DFT results

## ScZr2NiIr2Al3 (Amm2)
r2SCAN meta-GGA results
reflectivity at 450 nm: 52 %
reflectivity at 550 nm: 57 %
reflectivity at 633 nm: 52 %
reflectivity at 650 nm: 53 %